Calculated properties

| formula | symmetry | functional | remark | energy of formation [eV/atom] |
|---|---|---|---|---|
| NaCoNi2O6 | C2/m | DFT (r2SCAN) | - | -1.3 |
| Sc4RhPd2Ga | R-3m | DFT (PBEsol) | - | -0.9 |
| U$_4$Pd$_3$PtAu$_{16}$ | P$\bar{4}$3m, No. 215 | BEEF-vdW | doubtful: it includes the strain energy of another functional's geometry | -0.1 |
| CoRh$_2$Se$_4$ | Fd$\bar{3}$m, No. 227 | DFT (r2SCAN) | - | -0.4 |
| Fr$_2$ScInCl$_6$ | Fm$\bar{3}$m, No. 225 | MS0 | doubtful: it includes the strain energy of another functional's geometry | -2.0 |
| Cr2AlInSe6 | Cm | MS-B86bl | doubtful: it includes the strain energy of another functional's geometry | -0.6 |
| Sn$_2$PtS$_6$ | C2/m, No. 12 | rVV10 | - | -0.5 |
| La$_2$Ir$_2$Cu | Immm, No. 71 | DFT (r2SCAN) | - | -0.6 |